Computed values

brucite-type zinc hydroxide by r²SCAN+rVV10, averaged at 300 K -> average effective mass of holes 1.34 m_0
hexagonal InGaO3 in P63/mmc by a calculation of effective masses (r²SCAN on HSE06's structure, without spin-orbit coupling) -> minimum eigenvalue of the hole effective-mass tensor 1.53 m_0, highest hole effective mass in any crystal direction 4.17 m_0, splitting between the top two valence bands at the VBM 0.28 eV, r2SCAN minimum direct CB1–CB2 splitting near the CBM 1.91 eV, smallest energy separation to the next band among states near the valence band maximum 0.01 eV
orthorhombic CaNb₂O₄ in No. 57 by r²SCAN -> electron density-of-states effective mass 1.82 m_0, minimum directional electron effective mass 0.88 m_0, heaviest principal electron mass 2.55 m_0, CB to CB+1 separation ΔE at the CBM k-point 0.36 eV, m*_DOS,h 0.74 m_0, minimum eigenvalue of the hole effective-mass tensor 0.58 m_0
cubic MgNi₂Si in No. 225 by r²SCAN -> r2SCAN resistivity of a square wire of width 8 nm at 300 K 20.6 μΩ-cm